Al3P2As (space group Imm2), (010) surface, 5.9 Å film by HSE06@PBE → computed direct band gap 1.308 eV